Simulation summary

DFT-PBEsol run on hexagonal ordered Ta0.25Nb0.75N (P-6m2, hexagonal), neutral H interstitial (H_i), 24-atom supercell finished: maximum atomic displacement in the host lattice = 0.058 Å